With r2SCAN+D3(BJ), we obtain for Ba substituting for Ca in CaTi2O4 (space group Cmcm) (25% Ba) an electronic DOS in a window of about ±0.4 eV centered on the Fermi energy of 0.406 states/eV per atom. With HSE06, we obtain for a neutral Ge vacancy (VGe) (next to 1 Si and 3 Sn) in SnGe4Si9 (space group R3m) (42-atom supercell) an electronic DOS in a window of about ±0.4 eV centered on the Fermi energy of 0.106 states/eV per atom. With r2SCAN, we obtain for a neutral Au vacancy (VAu) (next to 1 Au and 6 Sn) in Au6CuInSn8 (space group P-3m1) (48-atom supercell) an electronic DOS in a window of about ±0.4 eV centered on the Fermi energy of 0.359 states/eV per atom. With r2SCAN+SOC, we obtain for Ag at the Pt position (AgPt) (site 2 of 3) in TaRh6Pt5 (space group Cmmm) (substitution level 1/15) an electronic DOS in a window of about ±0.4 eV centered on the Fermi energy of 1.063 states/eV per atom. With PBEsol, we obtain for a neutral Al vacancy (VAl) (next to 6 Al, 1 Pt and 7 Rh) in Rh5PtAl6 (space group Cmmm) (36-atom supercell) an electronic DOS in a window of about ±0.4 eV centered on the Fermi energy of 0.278 states/eV per atom. Calculations on AgSbH4F2 (space group I4/mmm) with r2SCAN yield an electronic DOS in a window of about ±0.4 eV centered on the Fermi energy of 0.076 states/eV per atom. With LDA, we obtain for Ag at the Ni position (AgNi) (site 4 of 5) in CoPd2Ni5 (space group R3m) (with 20% silver) an electronic DOS in a window of about ±0.4 eV centered on the Fermi energy of 1.380 states/eV per atom, a spin polarization near EF of -55.46 %, a net spin magnetisation per cell of 4.569 μ_B and a largest single-site spin moment (m_max) of 1.742 μ_B. Calculations on a neutral S vacancy (Vac_S) (site 5 of 5) in W3VS5Se3 (space group P3m1) (36-atom supercell) with r2SCAN yield an electronic DOS in a window of about ±0.4 eV centered on the Fermi energy of 0.122 states/eV per atom, a spin polarization near EF of -34.54 %, a net spin magnetisation per cell of 2.88 μ_B and a largest single-site spin moment (m_max) of 0.962 μ_B. Calculations on Cu substituting for Pt (next to 3 Mg, 5 Pd and 4 Pt) in Mg2Pt3Pd2 (space group C2/m) (1 in 12) with r2SCAN yield an electronic DOS in a window of about ±0.4 eV centered on the Fermi energy of 0.531 states/eV per atom. Calculations on Pt7Ag5 (space group P2/m) with r2SCAN+D3(BJ) yield an electronic DOS in a window of about ±0.4 eV centered on the Fermi energy of 0.778 states/eV per atom. With rev-vdW-DF2, we obtain for SrNi2Ge2 (space group Fmmm) an electronic DOS in a window of about ±0.4 eV centered on the Fermi energy of 0.634 states/eV per atom. With MS-PBEl, we obtain for Cd substituting for Sb in AmSb (space group R-3m) (1 in 14) (remark: doubtful) an electronic DOS in a window of about ±0.4 eV centered on the Fermi energy of 2.633 states/eV per atom. With PBEsol, we obtain for Ge at the P position (GeP) (site 2 of 6) in ordered W0.25Mo0.75P1.5As0.5 (space group Cm) (substitution level 1/18) an electronic DOS in a window of about ±0.4 eV centered on the Fermi energy of 0.226 states/eV per atom. With TM, we obtain for CuInCrS4 (space group Imma) an electronic DOS in a window of about ±0.4 eV centered on the Fermi energy of 0.567 states/eV per atom, a spin polarization near EF of 44.06 % and a largest single-site spin moment (m_max) of 2.773 μ_B. Calculations on neutral O in an interstitial position (O_i) in ordered ZrTa0.25Nb0.75N2 (space group Amm2) (32-atom supercell) with PBEsol yield an electronic DOS in a window of about ±0.4 eV centered on the Fermi energy of 0.341 states/eV per atom. Calculations on a neutral Nb-on-V antisite in Nb3WVC5 (space group R3m) (40-atom cell) with r2SCAN-L yield an electronic DOS in a window of about ±0.4 eV centered on the Fermi energy of 0.428 states/eV per atom. With r2SCAN+SOC, we obtain for UMoC2 (space group Pnma) an electronic DOS in a window of about ±0.4 eV centered on the Fermi energy of 0.939 states/eV per atom. With r2SCAN+rVV10, we obtain for a neutral Nb-on-Te antisite defect (NbTe) (site 2 of 4) in NbW3Se4Te4 (space group Pm) (24-atom supercell) an electronic DOS in a window of about ±0.4 eV centered on the Fermi energy of 0.382 states/eV per atom. Calculations on Y substituting for Ta (14-fold site) in Ta2Se (space group P4/nmm) (1 in 16) with HSE06+D3(BJ) yield an electronic DOS in a window of about ±0.4 eV centered on the Fermi energy of 0.347 states/eV per atom. With HSE06, we obtain for a neutral Mg vacancy (next to 1 Hf, 5 Mg and 8 Ni) in Mg3HfNi4 (space group P4/mmm) (32-atom cell) an electronic DOS in a window of about ±0.4 eV centered on the Fermi energy of 0.462 states/eV per atom. With HISS, we obtain for a neutral Sb-on-Cu antisite in Ni8CuSn2Sb (space group Cm) (48-atom cell) an electronic DOS in a window of about ±0.4 eV centered on the Fermi energy of 0.352 states/eV per atom. With HSE06, we obtain for Zn at the Au position (Zn_Au) in A15 V3Au (substitution level 1/8) an electronic DOS in a window of about ±0.4 eV centered on the Fermi energy of 0.766 states/eV per atom. With PBEsol, we obtain for Mg substituting for Ti (next to 12 Co, 2 Ta and 2 Ti) in Ti2TaMoCo8 (space group Pmm2) (1 in 4) an electronic DOS in a window of about ±0.4 eV centered on the Fermi energy of 1.462 states/eV per atom, a spin polarization near EF of -14.07 %, a net spin magnetisation per cell of 7.457 μ_B and a largest single-site spin moment (m_max) of 0.582 μ_B. With SG4, we obtain for a neutral C vacancy (site 3 of 3) in Ta2NbC3 (space group P-3m1) (48-atom cell) an electronic DOS in a window of about ±0.4 eV centered on the Fermi energy of 0.339 states/eV per atom.